How well do first-principles methods describe CsPbCl3 (Pnma)?

Density: expt.: 4.24 g/cm³ (orthorhombic, 298 K) | calculated: DFT (LDA) 4.908 g/cm³; r²SCAN+rVV10 4.56 g/cm³; DFT-PBEsol 4.577 g/cm³